DFT results

At the r²SCAN level, ordered Ba0.5Ca0.5CO3 in R-3 shows a shear modulus of elasticity of 22 GPa and a tensile modulus of 60 GPa.

According to r²SCAN+rVV10, WLi3O3F3 in C2/m has a formation energy of -2.80 eV per atom.

At the r²SCAN+rVV10 level, Ir2SnS3 in P2_1 shows a formation energy of -0.42 eV per atom.

According to GGA-PBE, LuOTe in I4/mmm has a ρ_calc of 8.15 g cm⁻³, a formation energy with respect to competing phases of 103 meV atom⁻¹, an E_coh of 5.50 eV per atom and a N(EF) of 0.05 per eV per atom.

At the r²SCAN level, Ni2Sc2Si in Immm shows a volume per atom of 15.3 Å³ per atom.

According to r²SCAN fit to orders, Monte Carlo, VCaHO2 in P4/mmm has a T_N from exchange constants fitted to spin-configuration energies of 453 K.

At the r²SCAN+U fit to orders, Monte Carlo level, Cr2Co3F15 in Pnma (transition: Néel) shows a T_N from exchange constants fitted to spin-configuration energies of 254 K.

At the r²SCAN+rVV10 level, PdICl in P2_1/c shows a magnetization M of 0.00 μB per atom.